Simulation summary

formula	space group	case	functional	remark	result
hexagonal In₂MnFeO₆	P6̄m2	shear strain of +3.38% between the [0001] and [11̄00] directions	DFT-LDA	-	highest spin moment of any atom 4.071 μ_B
VFeP2S6	C2	+1% biaxial strain in the (001) plane	r2SCAN+rVV10	-	highest spin moment of any atom 3.304 μ_B
cubic BeCo	Pm3̄m	-	HSE06 hybrid DFT	-	highest spin moment of any atom 0.014 μ_B
rhombohedral K₄CrPtF₁₂	R3̄m	+1% (0001) biaxial strain	HSEsol	-	highest spin moment of any atom 1.722 μ_B
orthorhombic HfNbTi₂O₈	Cmm2	under 2.5 GPa pressure	DFT (PBEsol)	-	highest spin moment of any atom 0.255 μ_B
hexagonal Hf₉Re₃FeSb	P6₃/mmc	-	DFT (PBE)	-	highest spin moment of any atom 1.010 μ_B
cubic MnCl₂	Fm3̄m	-	rev-vdW-DF2	not the ground state	highest spin moment of any atom 4.474 μ_B; energy relative to the R3̄m phase 275.4 meV/atom
cubic Na₁₀EuPb₁₂	I4̄3m	-	PBE+U	-	highest spin moment of any atom 6.750 μ_B